DD-r2SCANH gives Ag3ClI2 [Imm2] a calculated band gap of 2.91 eV.
PET-OMat-S (machine-learned potential) gives NiPt8 [I4/mmm] a volume of 15.1 Å³/atom.